Calculated properties

Experiment gives unstrained Ta3Au (A15, Pm-3n) a band gap of 0 eV (a metal, no gap).
Q: What does SCAN+rVV10 give for A15 Ta3Au (Pm-3n) (uniaxially strained by -0.5% along [001])?
A: The calculated energy gap is 0.00 eV.

Q: What does optB86b-vdW give for HfZrB4 (Immm)?
A: The mean atomic volume is 10.1 Å3/atom.

Task: estimate the DFT (PBEsol) result for triclinic CuZn2As2O8 (P-1).
Answer: highest spin magnetic moment among all atomic sites 0.616 μB

Task: estimate the rev-vdW-DF2 result for trigonal SrPbF6 (P312).
Answer: me* 0.98 m₀

Q: What does BLYP give for monoclinic Mg5TaO6 (C2/m) (remark: doubtful: a missing or small moment may come from starting with too little spin, or none)?
A: The D(E) averaged from about 0.4 eV below to about 0.4 eV above EF is 0.500 states/eV per atom.

Q: What does SCAN give for trigonal Ba3SrTaNbO9 (P3m1)?
A: The calculated energy gap is 3.71 eV.

Q: What does DFT (LDA) give for cubic LiCaCoH6 (F-43m)?
A: The formation energy is -0.60 eV per atom.

Q: What does hybrid DFT (HSE06) give for monoclinic ordered Sn0.25Ge0.375Si0.375 (Cm)?
A: The calculated energy gap is 0.73 eV.

Q: What does DFT (PBEsol) give for tetragonal K2FeGeTe4 (I-42m) (uniaxially strained by -0.5% along [001])?
A: The wavenumber of the lowest-lying optical phonon at the Brillouin zone centre (negative if imaginary) is 42.65 1/cm.

Task: estimate the DFT (PBEsol) result for hexagonal LaCu2Zn3 (P6/mmm).
Answer: wavenumber of the lowest-lying optical phonon at the Brillouin zone centre (negative if imaginary) 100.7 1/cm, basal-plane ρe-ph at 300 K 18.64 μΩ·cm, phonon-limited electrical resistivity ρc at 300 K 15.51 μΩ·cm, electron-phonon coupling constant λ 0.378 and electron mean free path at 300 K 7.431 nm

Task: estimate the hybrid DFT (HSE06) result for Ru2RhAl3 (Cmmm) (remark: without LO-TO splitting).
Answer: top zone-centre optical mode 350 1/cm

Q: What does SCAN give for monoclinic Au2ZnSnSeTe3 (Cm) (remark: doubtful: it includes the strain energy of another functional's geometry)?
A: The formation energy is -0.19 eV per atom.

Task: estimate the DFT (PBEsol) result for monoclinic ordered InP0.4As0.4Sb0.2 (Cm) (+1.6% uniaxial deformation along [100], cell otherwise fixed) (remark: without LO-TO splitting).
Answer: top zone-centre optical mode 303 1/cm

Q: What does LAK give for orthorhombic VMnAl2 (Imm2)?
A: The calculated energy gap is 0.39 eV.

Q: What does PBEsol0 give for monoclinic ordered Hf0.2Ti0.8S2 (C2/m) (biaxially strained by -0.8% in the (001) plane)?
A: The calculated energy gap is 1.32 eV.

Task: estimate the r²SCAN+D3(BJ) result for orthorhombic Nb5Ag (Cmmm) (uniaxially strained by +3% along [100]).
Answer: mean atomic volume 17.7 Å3/atom

Task: estimate the MACE-MPA-0 (machine-learned potential) result for Ni2SnSb (R-3m).
Answer: wavenumber of the lowest-lying optical phonon at the Brillouin zone centre (negative if imaginary) 72.50 1/cm

Q: What does DFT (r2SCAN) give for MgSO4 (Cmcm) (remark: doubtful: two programs disagree under PBEsol)?
A: The directionally averaged lattice thermal conductivity κL at 300 K is 6.038 W m⁻¹ K⁻¹ and the directionally averaged lattice thermal conductivity at 300 K without isotope scattering is 6.079 W m⁻¹ K⁻¹.

Q: What does hybrid DFT (HSE06) give for tetragonal AgHg2AlTe4 (I-42m)?
A: The calculated minimum direct band gap is 0.918 eV.

Q: What does BEEF-vdW give for AuSbS2 (Pnma) (remark: doubtful)?
A: The me* is 0.64 m₀.

Task: estimate the BEEF-vdW result for orthorhombic ordered Cs0.5Rb1.5FeO2 (Amm2).
Answer: highest spin magnetic moment among all atomic sites 3.261 μB

Q: What does hybrid DFT (HSE06) give for Y2SnSe4 (C2/m)?
A: The mass per unit volume is 4.880 g/cm3, the nearest-neighbor distance averaged over all atoms is 2.844 Å, the a-axis length is 15.56 Å, the unit cell dimension b is 4.140 Å, the cell parameter along the c axis is 7.164 Å and the interaxial angle β in the conventional cell is 115.5 degrees.

Task: estimate the PET-OMAD-S (machine-learned potential) result for tetragonal Rb2MgSiS4 (I-42m).
Answer: wavenumber of the lowest-lying optical phonon at the Brillouin zone centre (negative if imaginary) 57.75 1/cm

Task: estimate the PET-MAD-S 1.6 (machine-learned potential) result for Ta8Pd (I4/mmm).
Answer: formation energy -0.09 eV per atom